1. gaseous V(OiPr)3, name: triisopropoxovanadium: ωB97M-V//ωB97X-D3(BJ) (remark: the singlet is spin-contaminated, so the true gap may differ much) E<sub>el</sub>(S = 0) − E<sub>el</sub>(S = 1) 0.25 eV
2. chlorine interstitial defect in a-In-Ga-O, In/Ga = 1/1, at a site where it rests at charge -1 as a chloride ion, with Cl bonded to Ga at 2.52 Å, In at 2.70 Å, In at 2.80 Å, Fermi level at the conduction band minimum, against ½Cl2: DD-PBE0 (remark: a learned potential made the glass; not checked against measurements; one site in one model) formation energy in charge state -1 0.12 eV
3. monoclinic HfO<sub>2</sub> [P2<sub>1</sub>/c], defect pair of an In-on-Hf substitution and an O-site vacancy (In<sub>Hf</sub>–V<sub>O</sub>), charge +2, spin 1/2, on the O site with 3 Hf at a mean 2.08 Å, about C1 symmetry, nucleus: In with 6 O at 2.09 to 2.22 Å, part of the defect, 2.2 Å from the atom with the most spin: DD-PBE0 on HSE06 geometries (remark: the isotropic part lacks core polarization) indium-115 isotropic HFC constant -124 MHz, anisotropic ¹¹⁵In hyperfine interaction constant b (A∥ = a + 2b) 2.27 MHz
4. α-quartz SiO2(0001) with 9.7 geminal silanols per nm², ordered monolayer of the aminosilane C16H34F3NSi (O-H* + R-SiMe2(NMe2) → O-SiMe2R* + HNMe2, R = 12,12,12-trifluorododecyl): BEEF-vdW on rev-vdW-DF2 geometries (remark: this kind of calculation missed its lab check) grafting density giving the lowest per-molecule energy (of 1.95, 2.44 and 3.25) 1.95 molecules/nm²
5. rutile TiO<sub>2</sub>, Sb-on-Ti substitution (Sb<sub>Ti</sub>): r²SCAN distance between Sb and its nearest neighbor O in the +1 charge state 1.97 Å, off-center distance of the Sb dopant, charge state +1 0.00 Å, distance between Sb and its nearest neighbor O in the 0 charge state 1.96 Å, off-center distance of the Sb dopant, charge state 0 0.00 Å
6. electron-impact cracking of IrCl2(NH2) gas to IrCl2⁺ + NH2 + 2e⁻: r²SCAN-D4//ωB97X-D3(BJ) (remark: not checked against measurements) thermochemical onset at 0 K 12.40 eV
7. rhombohedral BaTiO<sub>3</sub> [R3m], interstitial F (F<sub>i</sub>): r²SCAN with HSE06 band edges (remark: a lower state may be missing; the host's gap is unsure; the carriers probably lie mostly on the host's atoms) (+1/-1) CTL above the VBM 2.65 eV, (+1/-1) CTL below the CBM 1.30 eV
8. an extra O atom in amorphous Al60Ti40, mean over cells, at the most stable site: r²SCAN (remark: a learned potential made the glass) distance from O to the nearest host atom 1.95 Å, coordination number of O 4.7